DFT results

Crystal	Symmetry	Case	Functional	Remark	⁴⁷Ti quadrupolar coupling constant [MHz]	Electric field gradient asymmetry parameter
rutile (TiO<sub>2</sub>)	-	tantalum-on-titanium substitution, charge 0, spin 1/2, about C2v symmetry, nucleus: Ti with 6 O at 1.93 to 2.00 Å, 3.56 Å from the atom with the most spin, mean of 2 alike	HSE06	not checked against measurements; the defect's images may have set the spin's place	-14.5	0.31
monoclinic HfO<sub>2</sub>	P2<sub>1</sub>/c	complex formed by a titanium-on-hafnium substitution and an interstitial nitrogen atom, charge +2, spin 1/2, about C1 symmetry, nucleus: Ti with 7 O at 1.88 to 2.22 Å and 1 N at 2.59 Å, part of the defect, 2.59 Å from the atom with the most spin	HSE06	not checked against measurements	-34.8	0.79